formula	space group	system	functional	remark	result
amorphous multicomponent oxide with In, Ga and Zn cations in a mole ratio of 1:3:6	-	O atom (bonded to 2 Ga and 1 Zn; 3.35 Å from the defect) at an O vacancy holding one H (charge -1; as H on metal; the missing O was bonded to 1 Ga and 3 Zn; nearest metals Zn at 1.5 Å, Ga at 1.7 Å, Zn at 2.0 Å, Zn at 2.3 Å and Ga at 3.5 Å)	r²SCAN	not checked against measurements; a learned potential made the glass; metals trap two of the electrons, and in HSE06 such forms are almost never as stable as charge +1; without the cell's charged background, about 0.2 eV higher per unit of positive charge; with the core hole its sign may differ	initial-state O 1s binding-energy shift (relative to its element's mean in the defect-free film) 0.22 eV; initial-state O 1s binding-energy shift (relative to the same atom without the defect) -0.18 eV
α-Al2O3	R-3c	chromium replacing aluminum, charge +1, spin 1, about C1 symmetry, nucleus: Cr with 6 O at 1.84 to 1.96 Å, part of the defect and with the most spin	HSE06	not checked against measurements	quadrupole coupling eQVzz/h of ⁵³Cr -37.8 MHz; field-gradient asymmetry η 0.33
an O vacancy with added S near the interface of amorphous HfO2 on amorphous In3GaZn2O8	-	0.5 Å into the amorphous In3GaZn2O8 from interface 1	HSE06	one site in one model; shallow levels aren't counted; includes a wider rearrangement of the stack; a more oxidized form may be more stable; a charge that is stable in HSE06 wasn't tried in r2SCAN	stable charge with the Fermi level at the VBM of amorphous In3GaZn2O8 6 e
RuF5* on CsCl-structured RuSi(110), Ru/Si-terminated, precovered with 10.3 H nm⁻²	-	supercell area of 0.97 nm²	rev-vdW-DF2	this method missed its lab check on clean surfaces; the layer rearranges into a higher form than its reference, and a lower one may exist; it may split as it lands	adsorption energy (negative if bound) -4.18 eV
clean (-111)-oriented monoclinic ZrO2 surface	-	F atom (in F3S; bonded to S, and to Zr of the surface; F-S 1.81 Å, F-surface Zr 2.29 Å) of reacted SF4 (split into F3S (on O and Zr) and F (on Zr)), adsorbed at an areal density of 0.75/nm²	HSE06 ΔSCF on r2SCAN+rVV10 geometries	its lab check passed, but had no case like this; other products may be lower	core-level F 1s binding energy (from the vacuum level of the adsorbate-free surface, calibrated to one measured line) 690.86 eV
AlAs	-	silicon replacing aluminum adjacent to a hydrogen interstitial defect, charge 0, atom: Si with 1 H at 1.55 Å and 4 As at 2.39 to 2.84 Å, part of the defect	r2SCAN ΔSCF	such values missed their lab check; one k-point can split like atoms by about 0.3 eV; the frozen core may make Si's shifts 10 to 20% too large	initial-state part of the Si 2p shift (relative to Si on Al's site at charge +1) -0.83 eV
gaseous PtF(acac)	-	name: (acetylacetonato)fluoroplatinum	ωB97M-V//ωB97X-D3(BJ)	not checked against measurements	vertical ionization energy 8.71 eV; adiabatic ionization energy 8.47 eV; vertical electron affinity 1.31 eV; adiabatic electron affinity 1.88 eV; anion vertical detachment energy 2.44 eV
GaN	-	boron replacing gallium adjacent to a beryllium interstitial defect, q = +2, point group Cs	PBEsol at r2SCAN's lattice	-	bond length B-N (the shortest at the defect) 1.464 Å; bond length Be-N (the shortest at the defect) 1.655 Å
tetragonal HfSiO4	I4_1/amd	boron replacing silicon adjacent to an oxygen vacancy, charge +2, spin 1/2, about Cs symmetry, nucleus: Si with 4 O at 1.62 to 1.63 Å, 3.34 Å from the atom with the most spin, mean of 2 alike	DD-PBE0 on HSE06 geometries	the isotropic part lacks core polarization	isotropic ²⁹Si hyperfine coupling a 2.30 MHz; axial ²⁹Si hyperfine coupling b (A∥ = a + 2b) -0.34 MHz
Ge	Fd-3m	periodically ordered alloy containing 1 B_Ge per 16 Ge lattice sites, neutral Ge15B supercell, space group F-43m, (111)[11-2] shear, all other stress components relaxed	r²SCAN	-	strain energy (at 21% shear strain) 108.3 meV/atom; strain energy (at 24.5% shear strain) 141.0 meV/atom; strain energy (at 26% shear strain) 155.8 meV/atom; strain energy (at 28% shear strain) 174.5 meV/atom; strain energy (at 31.5% shear strain) 207.8 meV/atom; strain energy (at 35% shear strain) 240.7 meV/atom
Ta(110) (clean surface)	-	ordered monolayer of the alkyne C10H18 (R-C≡CH → RCC* + ½ H2, R = octyl), areal density 3.72 nm⁻², 2-molecule supercell	BEEF-vdW on rev-vdW-DF2 geometries	this kind of calculation missed its lab check; such changes were mostly too negative	change in work function on coating -0.93 eV
α-cristobalite SiO2(101) surface with 4.9 single silanol groups per nm²	-	band of the antisymmetric deformation of CH3 bonded to C (4 modes per cell) at the reacting site after the step O-H* + Hf(MeCp)2Me(OMe) → O-Hf(MeCp)2Me* + MeOH, 1.6 nm² surface cell	r2SCAN+rVV10	such values missed their lab check in r2SCAN+rVV10; the product may have lower forms	harmonic wavenumber (intensity-weighted mean) 1489 cm-1; harmonic wavenumber with D in place of H 1062 cm-1
a-WO3	-	reaction W-O + H2 → W-H + H-O of one molecule with one W-O bond, minimum from a search over such bonds	r2SCAN+rVV10	barely checked against measurements; a learned potential made the glass; its cells are open ones, with large voids; probably about 0.2 eV too low, to judge by coupled cluster on molecules; the search is unsure in glasses with a metal; reducing the cations instead may be far more favourable; may be too high, as the bonds picked for it gave no value; the attacked bond doesn't fully break	transition-state energy (relative to the free gas and the empty glass) 1.32 eV
GaAlSb2	P-4m2	interstitial W, an ordered alloy, with the pure elements as reservoirs	HSE06	a lower state may be missing; a hybrid suits this metal reservoir poorly; not checked against measurements	formation energy with Fermi level in mid gap 4.36 eV; most stable charge with Fermi level in mid gap 0.00 e; formation energy with Fermi level at valence band top (charge +2) 3.72 eV; formation energy with Fermi level at valence band top (charge +1) 3.83 eV; formation energy with Fermi level at valence band top (charge 0) 4.36 eV
a-Ga-Zn-O (cation ratio Ga:Zn = 2:1)	-	Ga atom (bonded to 4 O; 3.66 Å from the defect) at an O vacancy holding one H (charge -1; as H on metal; the missing O was bonded to 2 Ga and 1 Zn; nearest metals Ga at 1.8 Å, Ga at 1.9 Å, Ga at 3.1 Å, Ga at 3.1 Å and Zn at 3.3 Å)	r²SCAN	not checked against measurements; a learned potential made the glass; metals trap two of the electrons; without the cell's charged background, about 0.2 eV higher per unit of positive charge; with the core hole its sign may differ	initial-state Ga 1s binding-energy shift (relative to its element's mean in the defect-free film) 0.14 eV; initial-state Ga 1s binding-energy shift (relative to the same atom without the defect) 0.20 eV
initially bare W(100), after adsorbing 5.0 F per nm²	-	removal of one surface atom as WF(g), 0.80 nm² cell	rev-vdW-DF2//r2SCAN+rVV10	not checked against measurements; an upper bound; r2SCAN+rVV10's magnetism here may be an artefact	removal energy (at the easiest site found, with any ligands taken from the surface) 8.66 eV